the gas-phase reaction HfI(OMe)3 → HfI(OMe)2 + OMe was studied in a collision-limit estimate on ωB97M-V//PBE0-D3(BJ) (remark: not checked against measurements), where its upper limit of log10 k∞ (k∞ in s⁻¹) at 200 °C equals -35.0, its upper limit of log10 k∞ (k∞ in s⁻¹) at 300 °C equals -25.4 and its upper limit of log10 k∞ (k∞ in s⁻¹) at 400 °C equals -18.7.
the gas-phase reaction GaMe2(OH) → GaMe2 + OH was studied in a collision-limit estimate on ωB97M-V//PBE0-D3(BJ) (remark: not checked against measurements), where its upper limit of log10 k∞ (k∞ in s⁻¹) at 200 °C equals -32.3, its upper limit of log10 k∞ (k∞ in s⁻¹) at 300 °C equals -23.6 and its upper limit of log10 k∞ (k∞ in s⁻¹) at 400 °C equals -17.5.